Task: estimate the CCSD(T)//ωB97X-D3(BJ) result for the CO + O channel of gas-phase CO<sub>2</sub> dissociation (remark: not checked against measurements).
Answer: bond dissociation energy at 0 K 5.35 eV

Task: estimate the optB88-vdW//rev-vdW-DF2 result for adsorbed Cl atom on CoAl(110) with mixed Al–Co termination (remark: the same calculation in rev-vdW-DF2 missed its lab check).
Answer: adsorption energy (negative if bound) -3.75 eV and formation energy (against HCl(g) and H2(g)) -1.55 eV

Q: What does DFT-r2SCAN give for a Ga atom (with a share of the trapped electrons; neighbours O at 1.87 and 1.91 Å; H at 1.66 Å; nearest metal Ga at 2.41 Å; 1.66 Å from the defect) at an O vacancy holding one H (charge -1; as H on metal; the missing O was bonded to 4 Ga; nearest metals Ga at 1.9 Å, Ga at 2.1 Å, Ga at 2.2 Å, Ga at 2.3 Å and Ga at 3.2 Å) in amorphous Ga2O3 (remark: a learned potential made the glass; metals trap two of the electrons, and in HSE06 such forms are almost never as stable as charge +1)?
A: The gain of s electrons in the atom's sphere (relative to the same atom without the defect) is 0.13.

Q: What does DFT-HSE06 give for a pair made of a C atom occupying a N lattice site and a Ge atom occupying a Si lattice site in beta-silicon nitride (charge 0, spin 1/2, on the N site with 3 Si at a mean 1.73 Å, about Cs symmetry, nucleus: N with 3 Si at 1.74 to 1.75 Å, 2.84 Å from the atom with the most spin, mean of 2 alike)?
A: The principal ¹⁴N hyperfine value (smallest in size) is 4.01 MHz, the principal ¹⁴N hyperfine value (middle in size) is 4.02 MHz, the principal ¹⁴N hyperfine value (largest in size) is 14.6 MHz and the core-polarization part of the isotropic ¹⁴N hyperfine coupling is -3.31 MHz.